Simulation summary

formula	symmetry	system	method	remark	result
aqueous conversion of [Sc(NH2O)(H2O)5]²⁺ (distorted pentagonal bipyramidal, singlet, ligand bound by 1 O on N and 1 amine N) to [Sc(NH2OH)(OH)(H2O)4]²⁺ (octahedral, singlet, ligand bound by 1 O on N, protonated at amine N)	-	balanced by liquid water; ligand, in any protonation state: hydroxylamine	r²SCAN-D4/SMD//B3LYP-D4 with no outer waters	not checked against measurements	standard Gibbs energy change at 25 °C 17.4 kJ/mol
orthorhombic (Pca2_1) HfO₂(111) ferroelectric capacitor with Ru(0001) electrodes at zero bias	-	6 cation planes thick, hcp Ru strained to fit the film, abrupt single-domain model, polarization counted from cubic fluorite, with 1/2 N added for each outermost cation at its top interface, at the top electrode	LDA on r²SCAN+rVV10 geometries	the same calculation in r2SCAN+rVV10 missed its lab check; includes any change in the interface's bonding	change in the electron barrier on polarization switching (pointing away from the electrode minus toward it) -0.04 eV
reaction Mo((CH3)3CN)2(N(CH3)2)2(g) + 4 Si2Cl6(g) → MoSi2(s) + 6 SiCl4(g) + 2 CH3C(CH2)CH3(g) + 2 CH3NCH2(g) + 2 H2(g) + N2(g)	-	-	optB88-vdW//rev-vdW-DF2	this method missed its lab check, putting depositions too far uphill	electronic reaction energy 2.79 eV; reaction free energy with each gas at 1 bar (200 °C) -3.23 eV; reaction free energy with each gas at 1 bar (300 °C) -4.30 eV; reaction free energy with each gas at 1 bar (400 °C) -5.36 eV
zinc blende Al0.75Sc0.25N with Zn on 8.33% of the cation sites and Ti on 8.33% of the cation sites	-	stress-free, one quasi-random Al28Sc12Ti4Zn4N48 cell	DFT (PBEsol)	not checked against measurements	energy relative to the wurtzite phase 89.1 meV per formula unit
Ge dangling bond back-bonded to two Ge and one O near the Al₂O₃/Ge(001) interface	-	0.3 Å into the Ge from interface 2, the lower (001) face of Ge against Al2O3, total charge 0, reaction: Ge-H + H2O → Ge-OH + H2	r²SCAN+rVV10	one path at one site in one model; not checked against measurements	forward barrier 1.67 eV; reverse barrier 0.73 eV; reaction energy (final less initial state) 0.94 eV
amorphous ternary oxide containing indium and zinc in a mole ratio of 1 to 2	-	O atom (bonded to 1 In and 3 Zn; 3.45 Å from the defect) at interstitial H (charge -1; as a hydroxyl; nearest metals Zn at 2.5 Å, Zn at 2.6 Å, Zn at 2.6 Å, In at 2.7 Å and In at 2.7 Å)	r2SCAN meta-GGA	such values missed their lab check; a learned potential made the glass; it may ionize in a larger cell; metals trap two of the electrons, and in HSE06 such forms are almost never as stable as charge +1; includes a lasting rearrangement of the glass	quadrupole coupling C_Q of ¹⁷O 3.75 MHz; field-gradient asymmetry η 0.58
Al substituting for Ni at the coincidence interface of Si-terminated NiSi2(111) with O-terminated α-quartz SiO2(0001)	-	solute occupying an Ni site 2.3 Å from the interface plane, one per 0.88 nm², surface cells matched 7:4, rotated by 19.1°, SiO₂ strained 2.4% and 2.4%	r2SCAN meta-GGA	not checked against measurements; an idealized interface, with no sites tried inside the SiO2; the partner has distorted	segregation energy from a substitutional site in bulk NiSi2 (negative if bound) -0.66 eV
amorphous HfO₂ with an OH surface density of 6.7 per nm²	-	recoil ejection of OH from the surface, OH launched as a whole with 8.147 eV along the outward normal, its O having 2 bonds to surface Hf and lying 1.41 Å below the outermost atom, 1.19 nm² surface cell, T = 0 K, single trajectory	r²SCAN molecular dynamics	a learned potential made the glass	greatest force pulling the OH back 3.66 eV/Å; rise of the OH at the greatest force 0.71 Å; angle of its flight from the normal (as the OH comes clear) 11 degrees; kinetic energy of its lateral motion (as the OH comes clear) 0.04 eV; kinetic energy of its rotation and vibration (as the OH comes clear) 0.06 eV; kinetic energy of the slab (as the OH comes clear) 0.63 eV
intermetallic Ru₂Al₃	I4/mmm, #139	vacancy-mediated Ta diffusion, starting from an Ta_Ru–V_Ru pair, whose minimum-energy arrangement puts Ta on the Al sublattice	PBEsol on r²SCAN geometries	not checked against measurements; the host rearranges differently round the pair and the lone vacancy	solute-vacancy binding energy (positive if they attract) 0.26 eV
hexagonal La₂O₃(0001) hydroxylated to 10.0 OH groups per nm²	-	band of the La-O stretch of O bonded to Hf and three La (the higher in wavenumber of 2 such; one mode per cell) at the reacting site after the step O-H* + O-HfCl3* → (O)2HfCl2* + HCl (earlier: HfCl4 binds at O-H and loses Cl as HCl), lateral cell size 1.2 nm²	DFT (PBEsol)	one of several forms of this termination; the product may have lower forms	mean length of the stretching bonds 2.541 Å
the reaction Ru(Me-amd)2(CO)2* → Ru(Me-amd)(CO)2* + Me-amd* on Ru(10-15) precovered with 5.9 Al per nm²	-	1.69 nm² cell, Me-amd: N,N'-dimethylacetamidinate	optB88-vdW//rev-vdW-DF2	the same calculation in rev-vdW-DF2 missed its lab check on clean surfaces' barriers; DFT didn't follow the whole path; it binds differently on the clean surface	energy of the transition state less that on the clean surface, both relative to the gas 1.25 eV
Cu (copper)	Fm3̄m, #225	Co-Cl complex formed by replacing two Cu atoms with one Co and one Cl, 4.39 Å pair in a 108-site cell, parent sites 4.37 Å apart, 2 host atoms common to both first shells	RPBE on rescaled r²SCAN geometries	the same calculation in r2SCAN missed its lab check on indium's pairs in Cu and Ag	binding energy (positive if they attract) 0.034 eV
gas-phase oxidative-addition pathway from Ir(CH₂CHCH₂)(CO)₃ + H₂ to IrH₂(CH₂CHCH₂)(CO)₃	-	-	ωB97M-V on a saddle from the learned potential OrbMol-v2	not checked against measurements; DFT didn't confirm this saddle	transition-state electronic energy relative to the separated reactants (singlet path, step 1 of 2) 58.8 kJ/mol; transition-state electronic energy relative to the separated reactants (singlet path, step 2 of 2) 44.6 kJ/mol
zinc-blende GaP	F-43m	Cd on Ga's site next to Mg on Ga's site, in its lowest form at each charge	r2SCAN meta-GGA	not checked against measurements	transition level above valence band (0/-1) 0.02 eV; pressure coefficient of the transition level's height above the valence band (0/-1) 0 meV/GPa; pressure coefficient of the transition level's depth below the conduction band (0/-1) -19 meV/GPa
Zn_4 on F-terminated TiN(111), F filling every site of the next N layer	-	lowest-lying isomer found, unreacted with the support	r²SCAN+rVV10	this method missed its lab check; an idealized termination	binding energy per atom against isolated adatoms (positive if bound) 0.34 eV; energy to detach one atom as an isolated adatom 0.82 eV; energy per atom relative to the bulk metal 1.23 eV; binding energy per atom against free atoms (positive if bound) 0.45 eV; energy to split into adsorbed clusters of 2 and 2 atoms 1.15 eV
Sb₂Te₃ (antimony tritelluride)	-	lattice Te atom given an initial recoil energy, tetradymite, CN = 6 (Sb), 140-atom cell, T = 0 K, r2SCAN+rVV10 cell parameters, knock-on direction ≈3° off [0001] and 48° off the line to a bonded neighbour, straight path missing the Sb atom 2.1 Å ahead by 2.4 Å	r²SCAN molecular dynamics	not checked against measurements	threshold displacement energy (for any lasting damage) 10.4 eV; threshold displacement energy (for a Frenkel pair, not necessarily of the struck atom) 10.4 eV
shorted MIM capacitor with a wurtzite Al₀.₆₇Sc₀.₃₃N(0001) dielectric and W(110) electrodes	-	8 cation planes thick, ordered alloy with zigzag chains of the rarer cation, bcc W strained to fit the film, abrupt single-domain model, with 2/3 N added for each outermost cation at its top interface	LDA on r²SCAN+rVV10 geometries	not checked against measurements; an electrode reconstructed; such voltages were far off in lab checks, mostly with the wrong sign	built-in voltage (top electron barrier minus bottom, at zero displacement field) 0.70 V
monoclinic zirconium oxide	-	Ti substitutional on Zr paired with a Si substitutional on Zr (Ti_Zr–Si_Zr), charge +1, spin 1/2, about C1 symmetry, nucleus: Zr with 7 O at 2.04 to 2.28 Å, 2.18 Å from the atom with the most spin	r²SCAN on HSE06 geometries	a lower, rearranged state exists; the isotropic part lacks core polarization; in a test radical the isotropic part was over 25% off the all-electron value	axial ⁹¹Zr hyperfine coupling b (A∥ = a + 2b) -1.00 MHz
amorphous phase of In-Ga-Zn-O with 2:1:2 cation stoichiometry	-	14 non-hydroxyl O atoms (those within 4 Å of the defect) at interstitial H (charge -1; as a hydroxyl; nearest metals Zn at 2.3 Å, Zn at 2.4 Å, In at 2.4 Å, Zn at 2.5 Å and Ga at 3.3 Å)	r2SCAN meta-GGA	not checked against measurements; a learned potential made the glass; it may ionize in a larger cell; metals trap two of the electrons, and in HSE06 such forms are almost never as stable as charge +1; without the cell's charged background, about 0.2 eV higher per unit of positive charge	mean initial-state O 1s binding-energy shift (relative to the same atoms without the defect) -0.08 eV
clean Rh(111) single-crystal surface	-	ordered monolayer of the amine C6H7N (R-NH2 → RNH2*, R = phenyl), 1-molecule cell, 3.22 molecules/nm²	rev-vdW-DF2	this kind of calculation missed its lab check	monolayer thickness (from the uncoated surface's top atom to the molecules', not counting H) 5.1 Å
the aqueous conversion of [La(NH2OH)(OH)(H2O)6]²⁺ (square antiprismatic, singlet, ligand bound by 1 amine N, protonated at O on N) to [La(NH2O)(H2O)6]²⁺ (dodecahedral, singlet, ligand bound by 1 O on N and 1 amine N)	-	balanced by liquid water; ligand, in any protonation state: hydroxylamine	ωB97M-V/SMD//B3LYP-D4 with no outer waters	not checked against measurements	standard Gibbs energy change at 25 °C -4.2 kJ/mol
amorphous ternary oxide containing indium and gallium in a mole ratio of 3 to 1	-	Ga atom (bonded to 5 O; 2.60 Å from the defect) at interstitial H (charge -1; as H on metal; nearest metals In at 1.8 Å, In at 2.3 Å, Ga at 2.4 Å, Ga at 2.6 Å and Ga at 2.9 Å)	r2SCAN meta-GGA	not checked against measurements; a learned potential made the glass; it may ionize in a larger cell; usually not the lowest form at this charge; without the cell's charged background, about 0.2 eV higher per unit of positive charge; with the core hole its sign may differ	initial-state Ga 1s binding-energy shift (relative to its element's mean in the defect-free film) -0.36 eV; initial-state Ga 1s binding-energy shift (relative to the same atom without the defect) -0.01 eV
the reaction Al(C2H5)3* → Al(C2H5)2* + C2H5* on Al-terminated Al3Ta(110) precovered with 5.0 I per nm²	-	1.4 nm² cell	r²SCAN+rVV10//rev-vdW-DF2	the same calculation in rev-vdW-DF2 missed its lab check on clean surfaces' barriers; an adsorbed state may be short-lived; the saddle has no imaginary mode on a rigid slab	activation barrier from the adsorbed reactant 0.10 eV
gaseous TaCl3	-	name: tantalum trichloride	G0W0@ωB97X-D3(BJ)//ωB97X-D3(BJ)	not checked against measurements; a ground state's spin is unsure; spin-contaminated	binding energy of occupied level 7 (counted from the highest, with levels of like energy grouped) 25.3 eV